{"compound": "SnGeSi2O8", "space_group": "Pm, #6", "method": "rigid-ion Morse (force field)", "volume [Å³/atom]": 9.5}